Calculations on Ag2Au2Sr (I4/mmm, tetragonal) with SevenNet-l3i5 (machine-learned potential) yield a formation energy of -0.41 eV per atom.